Computed values

Formula & Symmetry & System & Functional & Remark & ΔE_sub [eV] \\
\hline
NbS2 & - & Se substituting for S in a sheet, 1 in 24 & DFT (PBEsol) & doubtful: the cells may differ in a second way, such as a distortion that only some of them made, so their differences needn't come from the stated change & 0.37 \\
TaMnGe & P-62m, No. 189 & W substitutional on Ta, substitution level 1/9 & DFT (PBEsol) & doubtful & 0.55 \\